Computed values

| crystal | space group | case | theory | remark | result |
|---|---|---|---|---|---|
| diamond cubic silicon | - | substitutional Ge next to substitutional N (Ge_{Si}–N_{Si}), charge 0, C3v symmetry, atom: the defect's N, with 3 Si as neighbours | r2SCAN meta-GGA | - | largest eigenvalue of the on-site force-constant matrix (all other atoms held fixed) 18.3 eV/Å²; on-site force constant along the intermediate principal axis (all other atoms fixed) 17.9 eV/Å²; minimum principal value of the onsite force-constant tensor Φii (all other atoms clamped) 5.00 eV/Å² |
| 4H-silicon carbide | - | interstitial H atom (H_{i}), 4H polytype, charge +1, Cs symmetry, atom: the defect's H, with 1 C as neighbours | r2SCAN meta-GGA | - | largest eigenvalue of the on-site force-constant matrix (all other atoms held fixed) 26.3 eV/Å²; on-site force constant along the intermediate principal axis (all other atoms fixed) 2.65 eV/Å²; minimum principal value of the onsite force-constant tensor Φii (all other atoms clamped) 1.64 eV/Å²; harmonic ZPE(H) − ZPE(D) 72 meV |
| monoclinic hafnium oxide | P2_1/c, monoclinic | interstitial N atom next to an interstitial N atom (N_{i}–N_{i}), charge -2, at a 3-fold site of O, C1 symmetry, atom: one of the defect's two N, with 1 N and 3 Hf as neighbours | r2SCAN meta-GGA | - | largest eigenvalue of the on-site force-constant matrix (all other atoms held fixed) 67.2 eV/Å²; on-site force constant along the intermediate principal axis (all other atoms fixed) 23.6 eV/Å²; minimum principal value of the onsite force-constant tensor Φii (all other atoms clamped) 12.6 eV/Å² |
| beta-Si3N4 | P63/m | Mg on Si's site next to P on Si's site, charge -1, C1 symmetry, atom: the defect's P, with 4 N as neighbours | r2SCAN meta-GGA | further local modes may be missing | largest eigenvalue of the on-site force-constant matrix (all other atoms held fixed) 61.3 eV/Å²; on-site force constant along the intermediate principal axis (all other atoms fixed) 43.0 eV/Å²; minimum principal value of the onsite force-constant tensor Φii (all other atoms clamped) 38.2 eV/Å² |